When substitutional boron on the hafnium site in monoclinic HfO2 (charge +3, B relaxed off the site, like an interstitial beside a vacancy) is calculated with DFT (r2SCAN), the shortest B–O distance among the neighbors of B and of its initial site is 1.38 Å, the B–O bond-stretching force constant (closest O atom among the neighbours of B and of its original site) is 21.2 eV/Å², the distance r(B–O) to the 2nd nearest of the O atoms adjacent to B or to its site before relaxation is 1.41 Å, the k_stretch(B–O) for the 2nd nearest O neighbouring B or its starting site is 18.0 eV/Å², the B–O distance for the 3rd nearest O atom among the neighbors of B and of its initial site is 1.43 Å and the radial force constant for the 3rd shortest B–O contact (counting O atoms neighbouring B or its unrelaxed site) is 13.9 eV/Å².